Computed values

According to r2SCAN+U, RbFeO2 in Cc, #9 has a bulk elastic modulus of 61 GPa. At the r2SCAN level, Ca3IrO6 in P21/c, #14 shows a bulk elastic modulus of 130 GPa. According to r2SCAN+U, MnFeV2O8 in P1, #1 has a bulk elastic modulus of 176 GPa. At the r2SCAN+U level, Mg6Ni4Mn5O20 in C2, #5 shows a bulk elastic modulus of 142 GPa. According to r2SCAN, SmCoGe in P4/nmm, #129 has a bulk elastic modulus of 83 GPa. At the r2SCAN+U level, CoFe3In3SnO12 in P63mc, #186 shows a bulk elastic modulus of 177 GPa. At the r2SCAN level, Sr2Ga2SiO7 in P21, #4 shows a bulk elastic modulus of 99 GPa. According to r2SCAN, BaV4O6 in P4/mmm, #123 has a bulk elastic modulus of 186 GPa. According to r2SCAN, Al3OF7 in Pmn21, #31 has a bulk elastic modulus of 132 GPa. At the r2SCAN level, ScTiFe3Si in P63mc, #186 shows a bulk elastic modulus of 136 GPa. According to r2SCAN, Fe4AlGeSi4 in P4/mmm, #123 has a bulk elastic modulus of 197 GPa. According to r2SCAN+rVV10, CdGeN2 in Pna21 has a bulk elastic modulus of 167 GPa. At the r2SCAN level, Lu13Co18H24 in P4/mmm, #123 shows a bulk elastic modulus of 120 GPa. At the r2SCAN level, BeB2C2 in Pmmn, #59 shows a bulk elastic modulus of 202 GPa. At the r2SCAN level, B3NO6 in P1, #1 shows a bulk elastic modulus of 13 GPa. At the r2SCAN level, Fe2ZrO5 in C2/c, #15 shows a bulk elastic modulus of 189 GPa. According to r2SCAN, Zr3MnCo2O in Fd-3m, #227 has a bulk elastic modulus of 161 GPa. At the r2SCAN level, V2Tc8Mn6Ru8AlSi7 in Fm-3m, #225 shows a bulk elastic modulus of 258 GPa. At the r2SCAN level, NaSrSb in F-43m shows a bulk elastic modulus of 26 GPa. At the r2SCAN level, ZrOS in P213, #198 shows a bulk elastic modulus of 143 GPa. At the r2SCAN level, Y2MnFeCo2Si4 in P-4m2, #115 shows a bulk elastic modulus of 138 GPa. At the r2SCAN level, LuMn2Ge2 in I4/mmm shows a bulk elastic modulus of 82 GPa. At the r2SCAN level, ZrRe4B5 in Cmcm, #63 shows a bulk elastic modulus of 310 GPa. At the r2SCAN+rVV10 level, Nb2Te3 in C2/m, #12 shows a bulk elastic modulus of 55 GPa. According to r2SCAN+rVV10, CdGa2SnAs4 in I-42m, #121 has a bulk elastic modulus of 65 GPa. At the r2SCAN level, NaYSn in P4/nmm, #129 shows a bulk elastic modulus of 43 GPa. At the PBEsol level, VSn2 in Fddd, #70 shows a bulk elastic modulus of 108 GPa. At the r2SCAN level, Mn2Fe3Al3 in Immm shows a bulk elastic modulus of 118 GPa. According to r2SCAN+U, FeF4 in P21/c has a bulk elastic modulus of 21 GPa. According to r2SCAN, Ti3MnC4 in Cmmm, #65 has a bulk elastic modulus of 257 GPa. At the r2SCAN level, Ti3W in P21/m shows a bulk elastic modulus of 137 GPa. According to r2SCAN, LiBeP in P4/nmm, #129 has a bulk elastic modulus of 65 GPa.